Computed values

| compound | case | theory | remark | C_Q(¹¹⁵In) [MHz] | asymmetry parameter η of the electric field gradient tensor |
|---|---|---|---|---|---|
| amorphous InGaZnO4 cooled from the melt at 270 K/ps | In atom (bonded to 6 O; 3.86 Å from the defect) at an O vacancy (charge +2; the missing O was bonded to 1 In and 3 Zn; nearest metals Zn at 1.9 Å, Zn at 2.1 Å, In at 2.6 Å, Zn at 2.9 Å and Ga at 3.3 Å) | r2SCAN | such values missed their lab check, which had only other elements; a learned potential made the glass; includes a lasting rearrangement of the glass | -98 | 0.48 |